Calculated properties

At the v2-sregTM level, the (010) surface of VRh5 (Cmmm) (11.2 Å film) shows an E_vac − E_F of 4.75 eV.
At the PBEsol level, a neutral missing tellurium atom (v_Te) (next to 2 Hf and 1 Ti) in a sheet of TiZrHf2Te8 (supercell of 36 atoms) shows an E_vac − E_F of 4.71 eV.
According to r2SCAN, a (010) slab of orthorhombic Ba2SeTe (Pmmn, No. 59) (film 13.5 angstroms in thickness) has a surface energy γ of 0.30 J/m².
At the TM level, a (110) slab of tetragonal Nb3Ta2Zr (P4/mmm, No. 123) (film 9.3 angstroms in thickness) shows an E_vac − E_F of 4.55 eV.
According to RS-DDH, Bi substituting for Sn (site 2 of 2) in Zr2Sn3S10 (P-3m1) (1 in 9) (remark: doubtful) has a total spin magnetic moment of the cell of 0.500 μB and a maximum local spin moment of 0.049 μB.
According to SevenNet-l3i5 (machine-learned potential), a (110) slab of orthorhombic TaSi2C3 (Cmc2_1, No. 36) (film 14.7 angstroms in thickness) has a surface energy γ of 2.14 J/m².
At the PBEsol level, a (100) slab of tetragonal Co2NdB2 (I4/mmm, No. 139) (film 3.5 angstroms in thickness) shows an average nearest-neighbour interatomic distance of 2.087 angstrom, a slab thickness between the outermost nuclei of 2.763 angstrom and a shortest interatomic distance d_min of 1.837 angstrom.
At the LDA level, monoclinic Bi2Sb2Se3Te3 (P2/m, No. 10) shows a mean atomic volume of 29.4 Å³ per atom.
According to PBEsol, a (101) slab of tetragonal Al2BaSi2 (I4/mmm, No. 139) (film 16.0 angstroms in thickness) has an average nearest-neighbour interatomic distance of 2.673 angstrom, a slab thickness between the outermost nuclei of 14.62 angstrom and a shortest interatomic distance d_min of 2.439 angstrom.
According to HSE12s, rhombohedral graphite (carbon) has a theoretical HOMO-LUMO energy gap ΔE_HL of 0.025 eV.
According to HSE06, monoclinic MoLi2OF5 (Cm, No. 8) (remark: doubtful) has a theoretical width of the largest electronic gap close to E_F of 3.316 eV.
According to LDA, hexagonal AlZrHf (P6_3/mmc, No. 194) has a mean atomic volume of 19.1 Å³ per atom.
At the r2SCAN level, an oxygen-on-nitrogen substitution (O_N) (next to 2 Nb, 1 Ti and 3 W) in orthorhombic W2NbTiN4 (Amm2, No. 38) (on 1 of 12 sublattice sites) shows an a of 2.879 angstrom, a b-axis length of 5.675 angstrom, a unit-cell parameter c of 9.984 angstrom, an average nearest-neighbor distance at the 6-coordinate dopant site of 2.217 angstrom and a change in average atomic volume of 0.395 %.
According to r2SCAN, tetragonal Sn3Mg4Ca (P4/mmm, No. 123) has an a of 4.730 angstrom and a unit-cell parameter c of 9.496 angstrom.
According to HSE06, Hf3ZrNi6 (Cm) has a mean atomic volume of 15.0 Å³ per atom.
At the v2-sregTM level, hexagonal Pt3Ti2Zr3 (P6_3/mcm, No. 193) shows a D(E) averaged from about 0.4 eV below to about 0.4 eV above E_F of 1.021 states/eV per atom.
At the PBEsol level, Se substituting for O in MgHOF (Pnma) (1 in 8) shows a theoretical width of the largest electronic gap close to E_F of 2.983 eV and a theoretical HOMO-LUMO energy gap ΔE_HL of 2.983 eV.
At the HSE06 level, a (010) slab of monoclinic Al5Co2Rh2Ru (Cm, No. 8) (film 4.1 angstroms in thickness) shows a magnetic moment of 0.28 Bohr magnetons per atom.
At the r2SCAN level, tetragonal Na6S2O9 (I4/mmm, No. 139) shows a theoretical width of the largest electronic gap close to E_F of 3.663 eV and a theoretical HOMO-LUMO energy gap ΔE_HL of 3.663 eV.
According to HSE06, Cr substituting for Pd (site 1 of 2) in Pd3NiSe4 (P42/m) (1 in 12) has a total spin magnetic moment of the cell of 4 μB and a maximum local spin moment of 3.675 μB.
At the HSE06 level, rhombohedral CrLaAs2 (R-3m, No. 166) shows a theoretical electronic band gap of 0.00 eV.
According to MACE-MPA-0 (machine-learned potential), a (100) slab of orthorhombic MnZr2Hf3 (Cmmm, No. 65) (film 4.9 angstroms in thickness) has a surface energy γ of 1.33 J/m².
At the HISS level, a nanosheet of Sn3MgO4 shows an electron affinity χ of 2.42 eV.
At the HSE06 level, a (001) slab of monoclinic ThNa2K2O4 (C2/m, No. 12) (film 21.3 angstroms in thickness) shows an ionization potential (IP) of 3.42 eV.
According to r2SCAN, a titanium-on-lanthanum substitution (Ti_La) in rhombohedral AlLaB2O6 (R-3, No. 148) (on 1 of 4 sublattice sites) has an a of 4.740 angstrom, a unit-cell parameter c of 15.61 angstrom, an average nearest-neighbor distance at the 6-coordinate dopant site of 2.181 angstrom and a change in average atomic volume of -3.986 %.
At the TASK level, a chromium-on-rhodium substitution (Cr_Rh) in rhombohedral RhNaSe2 (R-3m, No. 166) (on 1 of 7 sublattice sites) shows a total spin magnetic moment of the cell of 3.005 μB and a maximum local spin moment of 3.446 μB.
At the r2SCAN level, a (11-20) slab of rhombohedral Ni3CoFe (R3m, No. 160) (film 7.4 angstroms in thickness) shows a surface energy γ of 2.44 J/m².
At the r2SCAN level, orthorhombic Cr2CaB6 (Immm, No. 71) shows a Debye temperature from elastic constants of 998.2 K.
According to SOGGA, tetragonal NiTaTi2 (P4/mmm, No. 123) (remark: doubtful: it relaxed to a cell whose proportions differ from the given one's by over 8%; without LO-TO splitting) has a highest Γ-point phonon frequency of 270 cm⁻¹.
At the vdW-DF2 level, monoclinic OsKOCl4 (C2/m, No. 12) shows a theoretical electronic band gap of 0.00 eV.
According to HSE06, a (11-20) slab of hexagonal Ni4CaBaGe2 (P-6m2, No. 187) (film 6.1 angstroms in thickness) has an E_vac − E_F of 3.07 eV.
According to PBEsol, a bromine-on-selenium substitution (Br_Se) in a sheet of Ge2SeTe (with 11.1% bromine and +0.75% equibiaxial strain in the sheet plane) has a z_max − z_min of the atomic positions of 3.074 angstrom, an average nearest-neighbor distance at the 3-coordinate dopant site of 2.975 angstrom and a per-atom area change ΔA/A_0 of 0.000 %.